According to PBEsol, Au-vacancy-assisted migration of Au-site Mo in gold (path: the lowest for long-range travel) (remark: this method missed its lab check) has an Em(ΔV/V0 = -1.5%, hydrostatic strain) of 1.623 eV, an Em(ΔV/V0 = +1.5%, hydrostatic strain) of 1.498 eV, a lowest migration barrier over all orientations under +2% biaxial strain in the (111) plane of 1.511 eV, an activation energy for migration in the most favorable orientation, uniaxially stressed along [100] to -1% strain of 1.534 eV and an activation energy for migration in the most favorable orientation, uniaxially stressed along [100] to +1% strain of 1.494 eV.